Simulation summary

compound	symmetry	case	theory	remark	result
MgO	-	H(i)-H(i) complex, charge +1, spin 1/2, about D2h symmetry, nucleus: Mg with 6 O at 2.03 to 2.14 Å, 2.03 Å from the atom with the most spin, mean of 4 alike	HSE06	this charge is never the stable one; the isotropic part lacks core polarization	isotropic ²⁵Mg hyperfine coupling a -2.24 MHz; axial ²⁵Mg hyperfine coupling b (A∥ = a + 2b) -0.36 MHz
beta-Ga2O3	C2/m	F on O's site next to Li on Ga's site, in its lowest form at each charge	HSE06	the supercell may bias an open shell's anisotropy; not checked against measurements	slope of the formation energy with tensile biaxial strain in the (001) plane (charge 0) -54 meV/%; slope of the formation energy with tensile strain under uniaxial stress along [100] (charge 0) -31 meV/%
reaction H2* + Cl* → HCl* + H* on Al-terminated RuAl(100)	-	-	r²SCAN+rVV10//rev-vdW-DF2	the same calculation in rev-vdW-DF2 missed its lab check; probably too high; only an estimate, as no saddle converged; the top lies below the separated reactants or products	activation barrier from the separately adsorbed reactants 1.43 eV
low-density a-SiO2	-	one Kr atom, at one cell's limiting aperture, a ring window of 9 Si and 9 O atoms, centered 2.76 Å from the closest atom of the undeformed glass, nearest contact Kr–O 2.98 Å	transition-state theory on r²SCAN+rVV10	not checked against measurements; the glass is a bond-switching model; may hold only below about 10^5 Pa; uncertain by an order of magnitude or more; a real film may be far more permeable	log10 of the permeability in mol/(m s Pa) (that cell's, dilute gas, 25 °C) -15.4
transfer of one hydrogen atom from adsorbed Mo(NH2)F6 to the Mo/N-terminated β-Mo2N(001) surface to leave adsorbed Mo(NH)F6	-	-	rev-vdW-DF2	this method puts whole depositions too far uphill	reaction energy (each species adsorbed separately) 0.32 eV
the gas-phase ion-pair formation e⁻ + InMe2(SiCl3) → InMe2⁺ + SiCl3⁻ + e⁻	-	-	PBE0-D3(BJ)//ωB97X-D3(BJ)	not checked against measurements	thermochemical threshold energy at 0 K 5.75 eV
amorphous phase of In-Ga-Zn-O with 1:2:1 cation stoichiometry	-	O atom (neighbours Zn at 1.87 Å (which has 3 O), Ga at 1.88 Å (5 O), Zn at 2.09 Å (4 O), In at 2.36 Å (6 O); 2.41 Å from the defect) at an O vacancy (charge +2; the missing O was bonded to 1 Ga and 3 Zn; nearest metals Zn at 2.2 Å, Zn at 2.4 Å, Ga at 2.7 Å, Zn at 2.9 Å and In at 3.5 Å)	LAK with a full core hole on r²SCAN geometries	such values missed their lab check; a learned potential made the glass	shift of the onset of the O K-edge absorption (relative to the same atom without the defect) -0.02 eV; shift of the centroid of the O K-edge absorption (relative to the same atom without the defect) -0.31 eV
interstitial H in amorphous In-Ga oxide (In:Ga = 2:1)	-	charge +1, as a hydroxyl whose O is bonded to In at 2.14 Å, In at 2.15 Å, with the next O 2.05 Å from H	r2SCAN	a learned potential made the glass; this method's wavenumbers just missed their lab check	harmonic O-H stretch wavenumber 3538 cm-1; O-H bond length 0.976 Å; Bader charge of H 0.60 e
single W atom adsorbed on the S side of free-standing 2H Janus WSSe monolayer	-	-	rev-vdW-DF2	the same atoms are lower as another defect; such values missed their lab check	transition level above valence band (-1/-2) 2.25 eV; transition level below conduction band (-1/-2) -0.50 eV; transition level relative to the vacuum level (-1/-2) -3.39 eV
gaseous NbOCl2	-	name: dichlorooxoniobium	binary-encounter-Bethe (BEB) theory on Hartree-Fock orbitals with an ωB97M-V threshold	not checked against measurements; Hartree-Fock's electronic state may differ from DFT's	total electron-impact ionization cross section at 70 eV 10.9 Å²; total electron-impact ionization cross section at 100 eV 10.8 Å²; total electron-impact ionization cross section at 200 eV 8.70 Å²; total electron-impact ionization cross section at 500 eV 5.18 Å²; total electron-impact ionization cross section at 1000 eV 3.15 Å²
cubic CoSi2	#225	point defect S(Co)	LAK + defect scattering theory	not checked against measurements	residual resistivity in the dilute limit 12.7 μΩ cm per at.%
SiH3-SnH3(aq)	-	starting structure, before any attack on the bond at the dash	ωB97M-V/SMD//B3LYP-D4	-	Si-Sn Wiberg bond order (bond to the leaving group) 0.99; intrinsic atomic orbital charge on the central Si 0.31 e; intrinsic atomic orbital charge on the leaving Sn 0.55 e; HOMO energy -9.664 eV; LUMO energy (may be a diffuse state) 0.976 eV
amorphous InGaZnO4 quenched at 270 K/ps	-	O atom (bonded to 2 Ga and 1 Zn; 3.35 Å from the defect) at interstitial H (charge -1; as a hydroxyl; nearest metals Zn at 2.4 Å, Zn at 2.4 Å, In at 2.5 Å, Ga at 2.6 Å and In at 2.6 Å)	HSE06 on r²SCAN geometries	such values missed their lab check; a learned potential made the glass; metals trap two of the electrons, and in HSE06 such forms are almost never as stable as charge +1	quadrupole coupling C_Q of ¹⁷O 6.07 MHz
aqueous [Mg(C6H4O2)(H2O)4]	-	octahedral, singlet, ligand bound by 2 phenolic O; ligand, in any protonation state: catecholate	B3LYP-D4/C-PCM with 12 explicit outer waters	-	mean bond length from Mg to the ligand's phenolic O 2.054 Å; mean bond length from Mg to water 2.128 Å; number of hydrogen bonds donated to the outer waters 7; number of hydrogen bonds accepted from the outer waters 6
free-standing α-Al2O3(11-20) slab (corundum, R-3c) with 6 cation layers	-	H2O adsorbed on both surfaces at 1 per 36 Å² each, indexed to lattice parameters 4.8, 4.8 and 13.0 Å	PBEsol on r²SCAN+rVV10 geometries	not checked against measurements	energy relative to the bulk α (corundum, R-3c) phase and free H2O at 0 K 213.8 meV per cation
gaseous SiCl2I⁻	-	singlet, anion of: dichloroiodosilyl radical	ωB97X-D3(BJ)	-	zero-point energy 0.097 eV
elementary step cyclo[CH2CH2CH2CH2CH2CH2CH2CH]* → cyclo[CH2CH2CH2CH2CH2CH2CHCH]* + H* over Si-terminated PtSi(011) (lattice parameters b < a < c)	-	-	harmonic transition-state theory on optB88-vdW//rev-vdW-DF2	the same calculation in rev-vdW-DF2 missed its lab check on barriers	log10 of the forward rate constant in s⁻¹ (200 °C) 1.8; log10 of the forward rate constant in s⁻¹ (300 °C) 3.7; log10 of the forward rate constant in s⁻¹ (400 °C) 5.1; log10 of the backward rate constant in s⁻¹ (300 °C, per site at unit coverages) 1.9
AlH(CH3)2 adsorbed on the (110) facet of Al3Ta with Al as the terminating layer	-	-	rev-vdW-DF2	this method missed its lab check on binding energies	harmonic free energy of adsorption at 10 Pa (200 °C) -0.28 eV; harmonic free energy of adsorption at 10 Pa (300 °C) 0.00 eV; harmonic free energy of adsorption at 10 Pa (400 °C) 0.28 eV
m-HfO2 (-111) slab in vacuum (P21/c, 5 cation layers)	-	H2O adsorbed on both faces, 4 per 44 Å² on each	LDA on r²SCAN+rVV10 geometries	not checked against measurements; some molecules are loosely bound and turn easily; sensitive to the arrangement of H	magnitude of the difference between its faces' vacuum levels 0.06 eV
lone Ni atom on a substrate-free pristine 1H-NbS2 single layer	-	-	RPBE on rev-vdW-DF2 geometries	the same calculation in r2SCAN+rVV10 missed its lab check	binding energy (at its deepest site, against the free atom, positive if bound) 3.72 eV; energy relative to the free atom (at the transition state for passing through) -1.31 eV
the gas-phase dissociation MoF2(NH2) → MoF(NH2) + F	-	-	ωB97M-V//ωB97X-D3(BJ)	not checked against measurements	bond dissociation energy at 0 K 5.53 eV
interstitial La in OSG (SiCOH) (a quarter of bridging linkages CH2)	-	net charge +1, mean of per-cell minimum-energy sites	r2SCAN	the glass is a bond-switching model	Bader charge of La 2.10 e; net spin moment 0 μB
gaseous GaMe3(SMe2)	-	name: (dimethyl sulfide)trimethylgallium	ωB97M-V//ωB97X-D3(BJ)	-	C 2p share of the orbital emptied by vertical ionization 74 %; Ga 4p share of the orbital emptied by vertical ionization 10 %; H 1s share of the orbital emptied by vertical ionization 6 %; C 2s share of the orbital emptied by vertical ionization 5 %; root-mean-square radius of the orbital emptied by vertical ionization 2.0 Å
TaCl5 adsorbed on Si(100)-(2×1), with one NH2 and one H on each dimer, and every NH2 on the same side of the row	-	coverage 0.85 per nm², intact	r²SCAN+rVV10	-	shortest bond from adsorbate Ta to surface N 2.27 Å; shortest hydrogen bond (N-H···Cl, from the surface's H to the acceptor) 2.48 Å; largest change in Ta-Cl bond length on adsorption 0.088 Å